r²SCAN+rVV10 gives the reaction H2S(g) → SH* + H* (dissociative adsorption; SH goes to the Ga atom and H to the As atom) at a threefold atom at the trench's edge and the dimer atom that it bears (bare Ga and bare As) on clean GaAs(001)-β2(2×4) (2.55 nm² cell) a d(S-Ga) of the new bond, product of 2.23 Å and a d(H-As) of the new bond, product of 1.51 Å.